Simulation summary

Formula	Symmetry	Functional	Modulus of elasticity in shear [GPa]	Modulus of elasticity [GPa]	expt.
Na3Pd2AuSe4 (sodium palladium gold selenide)	Cm	r2SCAN meta-GGA	8	21	-
B5LiN4O2	P-4m2	r2SCAN meta-GGA	197	481	-
Ti2Ta4Cr11Si (titanium tantalum chromium silicide)	P-3m1	r2SCAN meta-GGA	104	274	-
Al2Ga2In2Mn3Te12	Pmm2	r2SCAN+rVV10	15	37	-
HIrO2	Pmn21	r2SCAN+rVV10	89	239	-
intermetallic Mo3Cr	P4/nmm	r2SCAN meta-GGA	118	297	-
T-La2CuO4	I4/mmm	r2SCAN+U	68	180	La2CuO4 (Cmce): shear modulus 62.92 GPa (ceramic, corrected to zero porosity), Young's modulus 161.1 GPa (ceramic, corrected to zero porosity)
CuCr4VS8 (copper chromium vanadium sulfide)	P3m1	r2SCAN meta-GGA	51	126	-
intermetallic Sc3Ga2	P-3m1	r2SCAN meta-GGA	15	43	-
Be36C30Mg2Ta8V3	P4/mmm	r2SCAN meta-GGA	208	476	-
MgAl4V3B4O16	Pm	r2SCAN+U	117	291	-
Cs8In11I (cesium indium iodide)	R-3c	r2SCAN+rVV10	8	20	-
Na2SrSn	Pmmn	r2SCAN meta-GGA	15	36	-
CdBeSe2 (cadmium beryllium selenide)	I-42d	r2SCAN+rVV10	29	77	-
TiNb2S4	Pmma	r2SCAN+rVV10	80	193	-
intermetallic BaPb2	P-3m1	r2SCAN+rVV10	18	46	-
potassium ferrite (KFeO2)	Cc	r2SCAN+U	24	64	-
NiNbN2 (nickel niobium nitride)	R-3m	DFT (PBEsol)	50	140	-
Bi6Po2Se3Te4	C2/m	r2SCAN+D4	17	43	-
Ruddlesden–Popper Fe2O7SrTb2	-	r2SCAN+U+rVV10	78	203	-
CoPd2Be3	P-3m1	r2SCAN meta-GGA	102	255	-
intermetallic HfMoFe5Al3	C2/m	r2SCAN meta-GGA	68	174	-
intermetallic CoNi3Be4	I4/mmm	r2SCAN meta-GGA	140	341	-
intermetallic CoAl2	P-3m1	r2SCAN meta-GGA	50	134	-